GaN, Mn$_{Ga}$-v$_{N}$, net magnetization 4 μB (q = +1), 5 μB (q = 0), metastable geometry for q = +1 by HSE06 + one-dimensional multiphonon theory (remark: from an extrapolated curve; such values missed their lab check badly, and real capture can be far faster) => direct non-radiative multiphonon capture cross-section for holes at room temperature, defect initially in charge state 0 7.8e-17 cm², direct non-radiative multiphonon capture cross-section for holes at 150 K, defect initially in charge state 0 9.7e-17 cm², direct non-radiative multiphonon capture cross-section for holes at 450 K, defect initially in charge state 0 6.9e-17 cm², C$_{p}$ (300 K, direct multiphonon capture, defect charge q = 0 before capture) 7.8e-10 cm³/s, activation energy of the hole capture cross section near 300 K for charge state 0 -0.01 eV
monoclinic HfO$_{2}$, N$_{O}$-v$_{O}$, first O site 4-coordinate by Hf, mean 2.20 Å, second O site 4-coordinate by Hf, mean 2.20 Å, spin-only moments 1 μB (charge 0) and 0 μB (charge -1), charge 0 in a higher-lying local minimum by HISS + one-dimensional multiphonon theory with HSE06 coupling (remark: such values missed their lab check badly, and real capture can be far faster) => direct multiphonon electron capture cross-section at room temperature, charge state 0 3.8e-17 cm²
rutile TiO$_{2}$ (space group P4$_{2}$/mnm, tetragonal), point defect Y$_{Ti}$, total magnetic moment 1 μB for q = 0 and 0 μB for q = -1 by HISS + one-dimensional multiphonon theory with HSE06 coupling (remark: depends on the cell's size; other routes probably dominate; such values missed their lab check badly, and real capture can be far faster) => direct multiphonon electron capture cross-section at room temperature, charge state 0 1.6e-23 cm²
monoclinic Ga$_{2}$O$_{3}$, N$_{O}$-H$_{i}$, O site surrounded by 3 Ga atoms averaging 1.87 Å away, m$_{tot}$(q = +1) = 1 μB, m$_{tot}$(q = 0) = 0 μB, q = +1 not in its ground-state configuration by HSE06 + one-dimensional multiphonon theory (remark: one charge is never the lowest (negative U); other routes probably dominate; such values missed their lab check badly, and real capture can be far faster) => direct multiphonon electron capture cross-section at room temperature, charge state +1 1.4e-24 cm², direct multiphonon electron capture cross-section at 450 K, charge state +1 3.9e-23 cm², C$_{n}$ (300 K, direct multiphonon capture, defect charge q = +1 before capture) 3.2e-17 cm³/s
AlN, point defect Pd$_{Al}$, total magnetic moment 1 μB for q = -2 and 0 μB for q = -3 by r2SCAN + one-dimensional multiphonon theory with HSE06 coupling (remark: the carrier changes its orbital on the way; such values missed their lab check badly, and real capture can be far faster) => direct multiphonon electron capture cross-section at room temperature, charge state -2 2e-20 cm²
cubic In$_{2}$O$_{3}$, N$_{O}$-H$_{i}$, net magnetization 1 μB (q = +3), 0 μB (q = +2), metastable geometry for q = +2 by HSE06 + one-dimensional multiphonon theory (remark: it has rearranged away from the named sites; one charge is never the lowest (negative U); a lower electronic state was found; the pair isn't bound at some charges; other routes probably dominate; such values missed their lab check badly, and real capture can be far faster) => direct multiphonon electron capture cross-section at room temperature, charge state +3 7.3e-15 cm², direct multiphonon electron capture cross-section at 150 K, charge state +3 1.7e-14 cm², direct multiphonon electron capture cross-section at 450 K, charge state +3 4.3e-15 cm², C$_{n}$ (300 K, direct multiphonon capture, defect charge q = +3 before capture) 1.8e-07 cm³/s, local Arrhenius activation energy of the electron-capture cross-section σ$_{n}$ at about 300 K, trap charge +3 before capture -0.03 eV
4H-SiC, point defect Ru$_{i}$, total magnetic moment 0 μB for q = 0 and 1 μB for q = -1 by r2SCAN + one-dimensional multiphonon theory with HSE06 coupling (remark: one charge is never the lowest (negative U); from an extrapolated curve; such values missed their lab check badly, and real capture can be far faster) => direct multiphonon electron capture cross-section at room temperature, charge state 0 2.6e-15 cm²
monoclinic ZrO2 (space group P21/c), interstitial Zr, net spin 0 μB at charge +4 and 1 μB at charge +3 by HISS + one-dimensional multiphonon theory with HSE06 coupling (remark: an unsure charge correction; from an extrapolated curve; other routes probably dominate; such values missed their lab check badly, and real capture can be far faster) => direct multiphonon electron capture cross-section at room temperature, charge state +4 3.1e-21 cm²
alpha-Al$_{2}$O$_{3}$ (space group R$\bar{3}$c, rhombohedral), point defect C$_{Al}$, total magnetic moment 1 μB for q = -2 and 2 μB for q = -3 by HISS + one-dimensional multiphonon theory with HSE06 coupling (remark: one charge is never the lowest (negative U); the spin is unsure; such values missed their lab check badly, and real capture can be far faster) => direct multiphonon electron capture cross-section at room temperature, charge state -2 5.4e-20 cm²
rutile GeO$_{2}$ (space group P4$_{2}$/mnm, tetragonal), point defect Hg$_{Ge}$, total magnetic moment 2 μB for q = 0 and 1 μB for q = -1 by HSE06 + one-dimensional multiphonon theory (remark: other routes probably dominate; such values missed their lab check badly, and real capture can be far faster) => direct non-radiative multiphonon capture cross-section for holes at room temperature, defect initially in charge state -1 3e-23 cm², direct non-radiative multiphonon capture cross-section for holes at 150 K, defect initially in charge state -1 4.5e-23 cm², direct non-radiative multiphonon capture cross-section for holes at 450 K, defect initially in charge state -1 3.3e-23 cm², C$_{p}$ (300 K, direct multiphonon capture, defect charge q = -1 before capture) 3.1e-16 cm³/s, activation energy of the hole capture cross section near 300 K for charge state -1 0.00 eV
Si, Zn$_{Si}$-Cr$_{i}$, total magnetic moment 3 μB for q = +1 and 4 μB for q = 0 by HISS + one-dimensional multiphonon theory with HSE06 coupling (remark: other routes probably dominate; depends on where the coupling is taken; such values missed their lab check badly, and real capture can be far faster) => direct non-radiative multiphonon capture cross-section for holes at room temperature, defect initially in charge state 0 2e-19 cm²
GaAs, point defect Sb$_{Ga}$, total magnetic moment 0 μB for q = +2 and 1 μB for q = +1 by r2SCAN + one-dimensional multiphonon theory with HSE06 coupling (remark: from an extrapolated curve; other routes probably dominate; such values missed their lab check badly, and real capture can be far faster) => direct multiphonon electron capture cross-section at room temperature, charge state +2 3.7e-15 cm²